When a-Co0.7Hf0.16B0.14 is calculated with r2SCAN meta-GGA (remark: a learned potential made the glass), the density is 10.2 g/cm³. We ran r2SCAN meta-GGA on a-Zr0.5Ta0.1Si0.05N0.35 (remark: a learned potential made the glass) and found that its density is 7.46 g/cm³. We ran r²SCAN+rVV10 on a-Sn0.67Zn0.26W0.07O1.81 (remark: a learned potential made the glass) and found that its density is 6.36 g/cm³. We ran r²SCAN+rVV10 on a-B0.68Na0.17P0.15O1.48 (remark: a learned potential made the glass) and found that its density is 2.21 g/cm³. We ran a learned potential on a-Si0.71La0.29O1.86 and found that its density is 3.465 g/cm³, its number density is 66.283 atoms/nm³ and its mean coordination of the cations is 4.839. We ran r2SCAN meta-GGA on amorphous Fe66Si20B14 (remark: a learned potential made the glass) and found that its density is 6.70 g/cm³. When amorphous Si88P7Al5 oxide is calculated with r²SCAN+rVV10 (remark: a learned potential made the glass), the density is 2.278 g/cm³, the Young's modulus is 69.709 GPa, the mean coordination of the cations is 4.015, the mean bond length is 1.621 Å and the formation energy is -2.916 eV/atom. When a-Sb0.38Te0.62 is calculated with r²SCAN+rVV10 (remark: a learned potential made the glass), the density is 5.920 g/cm³, the Young's modulus is 21.799 GPa, the mean coordination is 2.633, the mean bond length is 2.904 Å and the formation energy is 0.002 eV/atom.